Calculated properties

the reaction C2* → 2 C* on Al/Sc-terminated Al3Sc(111); rev-vdW-DF2 (remark: not checked against measurements; the surface itself rearranges; an adsorbed atom has sunk below the surface); energy of reaction with all species adsorbed separately -0.54 eV
hydroxylated (101) surface of α-cristobalite SiO2, 4.9 OH nm⁻², all single silanols, reaction O-SiH(NMe2)2* + O → O-Si(NMe2)2* + OH (hydrogen abstraction by a radical; following O-H* + SiH(NMe2)3 → O-SiH(NMe2)2* + HNMe2; the grafted Si is bonded to one O of the surface), A = 1.63 nm² per surface cell; r2SCAN+rVV10 (remark: not checked against measurements); energy of reaction from isolated reactants to isolated products, at the best site identified -0.59 eV
amorphous Al2O3 surface bearing 7.2 OH groups per nm², reaction O-[C3H9Si]* + MoOCl4 → O-MoCl4(O[C3H9Si])* at a full inhibitor layer of (dimethylamino)trimethylsilane (bound by SiMe3(NMe2) + H* → SiC3H9* + C2H7N; 2.7 per nm²), A = 1.11 nm² per cell; r2SCAN+rVV10 (remark: not checked against measurements; one patch of a glass that a learned potential made; the slab has a lower form); adsorbed-product state energy with respect to the isolated reactants -1.01 eV
dissociation of adsorbed CCHCHCHCHC into 2 adsorbed CHCHC on the Si-terminated Mo3Si(110) surface; optB88-vdW//rev-vdW-DF2 (remark: not checked against measurements); energy of reaction with all species adsorbed separately -0.69 eV
bare Co(0001), reaction SiMe2(NMe2)2 → C6H17N2Si* + H* (by C-H scission; SiMe2(NMe2)2 = bis(dimethylamino)dimethylsilane), 0.84 nm² cell; optB88-vdW//r2SCAN+rVV10 (remark: not checked against measurements); reaction energy with the products still adsorbed and the surface annealed, referenced to the separated reactants -1.27 eV
dissociation of adsorbed CH3I into adsorbed CH3 and I on the Ni/Si-terminated NiSi(111) surface; RPBE//rev-vdW-DF2 (remark: not checked against measurements); energy of reaction with all species adsorbed separately -2.12 eV
elementary step CH3NH2* → CH2NH2* + H* on the Ni-terminated (100) surface of δ-Ni2Si (axes b < a < c); r2SCAN+rVV10//rev-vdW-DF2 (remark: not checked against measurements); energy of reaction with all species adsorbed separately 0.52 eV
the reaction AlBr* → Al* + Br* on Mo(110); RPBE//rev-vdW-DF2 (remark: this method puts whole depositions too far uphill); energy of reaction with all species adsorbed separately -0.11 eV
clean (110) surface of tungsten, reaction C2F3O* → CF3* + CO* at a full inhibitor layer of CF3COOH (bound by CF3COOH → C2OF3* + O* + ½ H2; 3.4 per nm²), A = 1.48 nm² per cell; optB88-vdW//r2SCAN+rVV10 (remark: r2SCAN+rVV10 missed its lab check on layers' densities and losses; the products may lie far above their lowest places); reaction energy with products adsorbed 1.10 eV
clean silicon (001) surface with a 2×1 reconstruction, reaction SiHCl(g) → SiHCl* (addition to dangling bonds; the Si atom bridges the two sites) at the two atoms of one dimer (bare Si and bare Si), A = 2.36 nm² per surface cell; HSE06-D3(BJ)//r2SCAN+rVV10 (remark: not checked against measurements); ΔE_rxn from the separated reactants to the product -3.20 eV
loss of SiCl2 from cyclo[CH(SiCl2)CHCHCHCH](a) to give Cp(a) + SiCl2(a) on tetragonal-phase MoSi2 (Si-terminated (112) surface); RPBE//rev-vdW-DF2 (remark: not checked against measurements; the surface itself rearranges); energy of reaction with all species adsorbed separately 0.27 eV
the reaction Al(CH3)(Cp)* → Al(Cp)* + CH3* on Al-terminated Al3Ta(110); r2SCAN+rVV10//rev-vdW-DF2 (remark: this method puts whole depositions too far uphill); energy of reaction with all species adsorbed separately 0.35 eV
otherwise clean silicon(001)-2×1 with one germanium atom in the nearest like top site not bonded to the site, reaction SiH2Cl* → SiH2* + Cl* (decomposition of an adsorbed fragment; the group's Cl moves to a surface Si atom that is three or more bonds from its site, and its Si atom bonds to a surface Si atom that is two bonds from its site) at the two atoms of one dimer (Si-SiH2Cl and Si-Cl), A = 2.36 nm² per surface cell; HSE06-D3(BJ)//r2SCAN+rVV10 (remark: not checked against measurements; the path was followed in a higher electronic state); net energy change on reaction, ΔE -0.60 eV
reaction Ti(C2H5)CpCl2* → Ti(C2H4)CpCl2* + H* on Al-terminated γ-TiAl(110); r2SCAN+rVV10//rev-vdW-DF2 (remark: this method puts whole depositions too far uphill; the slab's lower magnetic state isn't used); energy of reaction with all species adsorbed separately 0.13 eV
reaction RuCl* → Ru* + Cl* on Al-terminated RuAl(100) precovered with 5.6 CH3 per nm², in-plane cell area 1.07 nm²; r2SCAN+rVV10//rev-vdW-DF2 (remark: this method puts whole depositions too far uphill); energy of reaction with all species adsorbed separately -0.18 eV
the reaction SiHCl* → SiCl* + H* on Si-terminated C49-TiSi2(021) (axes a < c < b); r2SCAN+rVV10//rev-vdW-DF2 (remark: not checked against measurements); energy of reaction with all species adsorbed separately -0.50 eV
reaction chd* → cyclo[CH2CHCHCHCHCH]* + H* on Al-terminated Al3Ti(110), chd: 1,3-cyclohexadiene; rev-vdW-DF2 (remark: not checked against measurements); energy of reaction with all species adsorbed separately 0.13 eV
Rh(211): cyclo[CH2CH2CHCHCH2CHCHCH]* → cyclo[CCH2CH2CHCHCH2CHCH]* + H*; optB88-vdW//rev-vdW-DF2 (remark: not checked against measurements); energy of reaction with all species adsorbed separately -0.14 eV
the reaction Al(C2H5)2(acac)* → Al(C2H5)2* + acac* on Al/Ir-terminated IrAl(110), acac: acetylacetonate; RPBE//rev-vdW-DF2 (remark: this method puts whole depositions too far uphill; a bond is so stretched that an adsorbate may be little more than its pieces); energy of reaction with all species adsorbed separately 0.03 eV
reaction cyclo[C(CH3)CH2CH2CHCH]* → MeCpH* + H* on Ir(211), MeCpH: 1-methylcyclopentadiene; rev-vdW-DF2 (remark: not checked against measurements); energy of reaction with all species adsorbed separately -0.83 eV
dissociation of adsorbed SiH2SiH2 into 2 adsorbed SiH2 on the Si-terminated CoSi2(111) surface; RPBE//rev-vdW-DF2 (remark: not checked against measurements; a bond is so stretched that an adsorbate may be little more than its pieces); energy of reaction with all species adsorbed separately -0.07 eV
OH/H-terminated GaN(10-10) (one OH per surface Ga, one H per surface N), etch step *NH + HCl(g) → Cl (on 1 Ga) + *NH-H (HCl splitting its H-Cl bond), simulation cell of 0.99 nm²; RPBE//r2SCAN+rVV10 (remark: not checked against measurements); reaction energy ΔE_r (product relative to isolated reactants) 1.69 eV
scission of SiH3CH3* into SiH2CH3* and H* on the (011) face of IrSi terminated by Si (axes b < a < c); optB88-vdW//rev-vdW-DF2 (remark: not checked against measurements); energy of reaction with all species adsorbed separately -1.32 eV
organosilica glass (SiCOH) with equimolar CH3 and Si (model composition Si22C22O33H66), reaction Si-O + H2O → Si-OH + H-O of one molecule with one Si-O bond, attack at Si bearing 3 O and 1 C, leaving O 2-fold coordinated by Si with a 128° bond angle, one 1.65 Å bond chosen for low TS and product energies; r2SCAN on r2SCAN+rVV10 geometries (remark: the same calculation in r2SCAN+rVV10 missed its lab check on reaction energies; the glass is a bond-switching model); energy of the product minus that of the free molecule plus the empty glass -0.46 eV
clean (111) surface of copper, reaction Hf(NEtMe)4 → C12H31HfN4* + H* (by C-H scission; Hf(NEtMe)4 = tetrakis(ethylmethylamido)hafnium), A = 1.48 nm² per cell; RPBE//r2SCAN+rVV10 (remark: not checked against measurements); adsorbed-product state energy with respect to the isolated reactants 1.85 eV
amorphous HfO2 surface bearing 6.7 OH groups per nm², reaction O-H* + Hf(NMe2)4 → O-Hf(NMe2)3* + HNMe2 (Hf(NMe2)4 = tetrakis(dimethylamido)hafnium) at a full inhibitor layer of 2,2,6,6-tetramethyl-3,5-heptanedione (enol) (bound by Hthd + OH* → C11H19O2* + H2O; 1.7 per nm²), A = 1.19 nm² per cell; ωB97M-V//r2SCAN+rVV10 (remark: not checked against measurements; a surface atom is drawn up, over an unknown barrier; one patch of a glass that a learned potential made); adsorbed-product state energy with respect to the isolated reactants 0.12 eV; ΔE_r for non-interacting reactants going to non-interacting products 0.14 eV
the reaction AlH2Cl* → AlHCl* + H* on Al/Rh-terminated RhAl(110); rev-vdW-DF2 (remark: this method puts whole depositions too far uphill; a bond is so stretched that an adsorbate may be little more than its pieces); energy of reaction with all species adsorbed separately -0.17 eV
surface decomposition of SiClF* to SiCl* + F* on the Si termination of Mo5Si3(110); RPBE//rev-vdW-DF2 (remark: not checked against measurements); energy of reaction with all species adsorbed separately 0.35 eV
bare TiN(100), reaction WCl5 → WCl4* + Cl* at a full inhibitor layer of butanethiol (bound by BuSH → C4H9S* + ½ H2; 5.6 per nm²), 1.78 nm² cell; r2SCAN+rVV10 (remark: not checked against measurements; other bonds change too; the inhibitors move aside, over an unknown barrier; the reference layer relaxed to a lower form); adsorbed-product state energy with respect to the isolated reactants 0.74 eV
elementary step CNHC* + * → CNC* + H* on Ni(111); r2SCAN+rVV10//rev-vdW-DF2 (remark: not checked against measurements); energy of reaction with all species adsorbed separately -0.21 eV
the reaction Ta(CH3)2* → Ta(CH3)* + CH3* on N-terminated ε-TaN(10-11); rev-vdW-DF2 (remark: this method puts whole depositions too far uphill); energy of reaction with all species adsorbed separately 0.16 eV
borosilicate glass with an atomic ratio B:Si = 4:15 (modeled as Si30B8O72), reaction Si-O + H2O → Si-OH + H-O of one molecule with one Si-O bond, for one representative 1.63 Å Si–O bond, attacked Si coordinated by 4 O, leaving O by 2 Si, Si–O–Si angle 124°; rev-vdW-DF2 on r2SCAN+rVV10 geometries (remark: the same calculation in r2SCAN+rVV10 missed its lab check on reaction energies; the glass is a bond-switching model); energy of the product minus that of the free molecule plus the empty glass 0.32 eV